DFT results

Within r2SCAN+rVV10, a surface O atom (bonded to 3 Zr, and to Si of the adsorbate; 0.7 Å below the adsorbate-free surface's top heavy atom) beside reacted SiH2Cl2 (split into SiH2 (on O) and 2 × Cl (on Zr)) on hydroxylated monoclinic ZrO₂(1̄11) surface (4.5 bridging OH/nm²) (adsorption density 0.75 nm⁻²) (remark: other products may be lower) is found to have a smallest bonded O–Zr distance of 2.23 angstrom, a d_max(O–Zr) of 2.57 angstrom and an O–Si(ads) bond length of 1.66 angstrom.